Computed values

orthorhombic Zr4Al3Ge [Pmm2, orthorhombic] | r2SCAN meta-GGA | theoretical band-gap energy 0.00 eV